DFT results

| crystal | symmetry | theory | electric field gradient Vzz at Ge [×10²¹ V/m²] | Ge quadrupolar asymmetry parameter ηQ | magnitude of the Ge quadrupole coupling constant [MHz] | highest ν_NQR(Ge) [MHz] | electric field gradient Vzz at Te [×10²¹ V/m²] | Te quadrupolar asymmetry parameter ηQ |
|---|---|---|---|---|---|---|---|---|
| Ti6GeTe2 | P-62m | r²SCAN | -5.73 | 0.00 | 27.2 | 4.53 | -1.20 | 0.00 |